Simulation summary

Compound & Symmetry & Case & Theory & Remark & Result & experimental value \\
\hline
BaPRu2Si & I4mm & - & DFT (PBEsol) & without LO-TO splitting & maximum zone-center phonon frequency (no LO-TO splitting) 393 cm⁻¹ & - \\
BaCaSr2Te4 & P2/m & - & MACE-MPA-0 (machine-learned potential) & - & lowest q = 0 optical phonon frequency ν_opt (minus sign if imaginary) 47.90 cm⁻¹ & - \\
F3Ga2 & C2/m & - & r2SCAN meta-GGA & - & absorption edge at α = 10 μm⁻¹ 3.429 eV; reflectance R at λ = 589 nm 13.39 %; RI at 589 nm 2.154; k at 589 nm 0.000; RI at 193 nm 1.422; k at 193 nm 0.994 & - \\
CNb3Si & Cmcm & - & MS1 & doubtful: it includes the strain energy of another functional's geometry & heat of formation -0.61 eV per atom & - \\
ZnGeAs2 (zinc germanium arsenide) & P-4m2 & - & HSE06 hybrid DFT & doubtful & calculated energy gap 0.25 eV & ZnGeAs2 (I-42d): band gap = 1.15 eV \\
Pt2Se5TeV & Cm & - & DFT (PBEsol) & - & net spin moment 0.09 μB per atom & - \\
Br2La2Sn & R-3m & (0001) in-plane biaxial strain of +2%, no out-of-plane cell relaxation & HSE06+D3 & - & calculated min. direct gap 1.008 eV; strain-induced change in total energy 6.416 meV/atom; mean in-plane stress σ∥ (positive = tensile) 1.416 GPa & - \\
Pt3Ru4 & I4/mmm & - & PET-OMat-S (machine-learned potential) & - & atomic volume 14.6 Å³ per atom & - \\
pyrochlore yttrium zirconate & - & - & HSEsol & - & calculated energy gap 4.37 eV & - \\
Zr5NbC5 & C2/m & -0.75% uniaxial strain along [001] & r2SCAN meta-GGA & - & unit-cell parameter a 10.41 Å; b 4.670 Å; c lattice constant 6.559 Å; crystal density 6.678 g/cm^3; average distance from each atom to its closest neighbor 2.270 Å; d_min(C–first shell) 2.245 Å & - \\
CdLa2O4 & Cmce & - & WC & doubtful & hole eff. mass (directional harmonic avg.) 0.809 m₀ & - \\
CoMn3V2 & R-3m & - & SevenNet-0 (machine-learned potential) & without LO-TO splitting & maximum zone-center phonon frequency (no LO-TO splitting) 449 cm⁻¹ & - \\
Au3In4Sn & P4mm & cell parameters taken from Cu3In4Sn & DFT (PBEsol) & - & calculated energy gap 0.00 eV & - \\
Cl6CsFeMn & P312 & - & r2SCAN meta-GGA & not the ground state & net spin moment 1.11 μB per atom & - \\
AlC3Ga2Mn3Sc6 & C2/m & uniaxial strain ε = -2.4% along [100] & MS-PBEl & - & mean density of states in a window of roughly ±0.4 eV centred on EF 0.356 states/eV per atom & - \\
AlBa3GeSn2 & Imm2 & uniaxial strain ε = -1.5% along [100] & HISS & - & atomic volume 34.5 Å³ per atom & - \\